DFT results

Crystal & Symmetry & System & Method & Remark & Result \\
\hline
β-Si$_{3}$N$_{4}$ & - & substitutional iridium impurity at the silicon site, charge -1, spin 1, about Cs symmetry, nucleus: N with 3 Si at 1.71 to 1.75 Å, 4.51 Å from the atom with the most spin, mean of 2 alike & DD-PBE0 on HSE06 geometries & the ground state is unsure & isotropic part of the nitrogen-14 hyperfine tensor 2.07 MHz; ¹⁴N dipolar HFCC A$_{dip}$ (A∥ = A$_{iso}$ + 2A_dip) 0.33 MHz; ¹⁴N nuclear quadrupole coupling constant -2.34 MHz; atomic spin population (Voronoi partitioning) 0.011 electrons \\
AlN & - & defect pair of a substitutional beryllium impurity at the aluminum site and a substitutional sulfur impurity at the nitrogen site, charge +1, spin 1/2, about Cs symmetry, nucleus: N with 4 Al at 1.89 Å, 2.89 Å from the atom with the most spin & HSE06 & - & isotropic part of the nitrogen-14 hyperfine tensor 2.73 MHz; ¹⁴N dipolar HFCC A$_{dip}$ (A∥ = A$_{iso}$ + 2A_dip) 2.22 MHz; ¹⁴N nuclear quadrupole coupling constant 0.17 MHz; asymmetry of the EFG tensor 0.76; atomic spin population (Voronoi partitioning) 0.038 electrons; net s-electron spin within the atom's projector augmented-wave sphere 0.002 electrons \\
sinoite (Si$_{2}$N$_{2}$O) & - & defect pair of a substitutional carbon impurity at the nitrogen site and a substitutional phosphorus impurity at the silicon site, charge -1, spin 1/2, about C1 symmetry, nucleus: N with 2 Si at 1.72 to 1.73 Å and 1 P at 1.74 Å, 1.74 Å from the atom with the most spin & HSE06 & this charge is never the stable one & isotropic part of the nitrogen-14 hyperfine tensor 24.1 MHz; ¹⁴N dipolar HFCC A$_{dip}$ (A∥ = A$_{iso}$ + 2A_dip) 1.57 MHz; ¹⁴N nuclear quadrupole coupling constant -2.98 MHz; asymmetry of the EFG tensor 0.61; atomic spin population (Voronoi partitioning) 0.041 electrons; net s-electron spin within the atom's projector augmented-wave sphere 0.007 electrons \\
BN & F-43m & C on B's site next to a vacancy of B, charge -1, spin 1/2, about Cs symmetry, nucleus: N with 3 B at 1.51 to 1.52 Å, with the most spin & HSE06 & - & isotropic part of the nitrogen-14 hyperfine tensor 55.2 MHz; ¹⁴N dipolar HFCC A$_{dip}$ (A∥ = A$_{iso}$ + 2A_dip) 35.2 MHz; ¹⁴N nuclear quadrupole coupling constant 2.56 MHz; asymmetry of the EFG tensor 0.03; atomic spin population (Voronoi partitioning) 0.661 electrons; net s-electron spin within the atom's projector augmented-wave sphere 0.028 electrons \\
β-Ga2O3 & C2/m & Li on Ga's site next to N on O's site, charge 0, spin 1/2, on the O site with 3 Ga at a mean 1.91 Å and the Ga site with 6 O at a mean 2.00 Å, about C1 symmetry, nucleus: N with 1 O at 1.36 Å and 2 Ga at 1.94 to 2.11 Å, part of the defect and with the most spin & HSE06 & - & isotropic part of the nitrogen-14 hyperfine tensor 37.3 MHz; ¹⁴N dipolar HFCC A$_{dip}$ (A∥ = A$_{iso}$ + 2A_dip) 38.0 MHz; ¹⁴N nuclear quadrupole coupling constant -5.19 MHz; asymmetry of the EFG tensor 0.86; atomic spin population (Voronoi partitioning) 0.721 electrons; net s-electron spin within the atom's projector augmented-wave sphere 0.022 electrons \\
wurtzite GaN & P63mc & B on Ga's site next to Li on Ga's site, charge -1, spin 1/2, about C1 symmetry, nucleus: N with 1 B at 1.65 Å and 3 Ga at 2.00 to 2.01 Å, 2.51 Å from the atom with the most spin & PBEsol on HSE06 geometries & - & isotropic part of the nitrogen-14 hyperfine tensor 13.0 MHz; ¹⁴N dipolar HFCC A$_{dip}$ (A∥ = A$_{iso}$ + 2A_dip) 4.42 MHz; ¹⁴N nuclear quadrupole coupling constant 0.86 MHz; atomic spin population (Voronoi partitioning) 0.086 electrons \\
wurtzite ZnO & P63mc & interstitial N, charge 0, spin 1/2, about Cs symmetry, nucleus: N with 1 O at 1.36 Å and 2 Zn at 1.93 to 1.94 Å, part of the defect and with the most spin & HSE06 & - & isotropic part of the nitrogen-14 hyperfine tensor 31.6 MHz; ¹⁴N dipolar HFCC A$_{dip}$ (A∥ = A$_{iso}$ + 2A_dip) 38.3 MHz; ¹⁴N nuclear quadrupole coupling constant -5.91 MHz; asymmetry of the EFG tensor 0.56; atomic spin population (Voronoi partitioning) 0.747 electrons; net s-electron spin within the atom's projector augmented-wave sphere 0.020 electrons \\
HfZrO$_{4}$ & Pc, monoclinic & defect pair of a substitutional nitrogen impurity at the oxygen site and a substitutional tantalum impurity at the hafnium site, polar orthorhombic phase, Hf and Zr in alternate (001) planes, charge +1, spin 1/2, on the O site with 2 Hf and 1 Zr at a mean 2.11 Å, about C1 symmetry, nucleus: N with 1 Ta at 2.00 Å, 1 Hf at 2.25 Å and 1 Zr at 2.28 Å, part of the defect and with the most spin & r²SCAN on HSE06 geometries & this charge is never the stable one; in a test radical the isotropic part was over 25% off the all-electron value & isotropic part of the nitrogen-14 hyperfine tensor 45.1 MHz; ¹⁴N dipolar HFCC A$_{dip}$ (A∥ = A$_{iso}$ + 2A_dip) 36.8 MHz \\
monoclinic HfO$_{2}$ & - & defect pair of a substitutional nitrogen impurity at the oxygen site and a substitutional tantalum impurity at the hafnium site, charge +1, spin 1/2, on the O site with 3 Hf at a mean 2.08 Å, about C1 symmetry, nucleus: N with 1 Ta at 2.02 Å and 2 Hf at 2.16 to 2.22 Å, part of the defect and with the most spin & PBEsol on HSE06 geometries & this charge is never the stable one & isotropic part of the nitrogen-14 hyperfine tensor 14.3 MHz; ¹⁴N dipolar HFCC A$_{dip}$ (A∥ = A$_{iso}$ + 2A_dip) 31.8 MHz; ¹⁴N nuclear quadrupole coupling constant 5.73 MHz; atomic spin population (Voronoi partitioning) 0.731 electrons \\